1. diamond (carbon), tungsten substitutional, charge +1, spin 1/2, about D2d symmetry, nucleus: C with 3 C at 1.50 to 1.52 Å and 1 W at 1.86 Å, 1.86 Å from the atom with the most spin, mean of 4 alike: HSE06 smallest-magnitude principal value of the ¹³C hyperfine tensor -13.6 MHz, A(¹³C) principal value (second largest in magnitude) -14.4 MHz, principal ¹³C hyperfine coupling constant of largest magnitude -16.0 MHz, core-polarization contribution to the ¹³C isotropic hyperfine coupling constant 2.65 MHz
2. 3C-silicon carbide [#216], interstitial silicon, 3C polytype, charge +3, spin 1/2, about C3v symmetry, nucleus: C with 4 Si at 1.87 to 1.91 Å, 4.73 Å from the atom with the most spin, mean of 3 alike: HSE06 (remark: the cell is far too small for this state) smallest-magnitude principal value of the ¹³C hyperfine tensor 22.6 MHz, A(¹³C) principal value (second largest in magnitude) 22.6 MHz, principal ¹³C hyperfine coupling constant of largest magnitude 22.7 MHz, core-polarization contribution to the ¹³C isotropic hyperfine coupling constant 0.65 MHz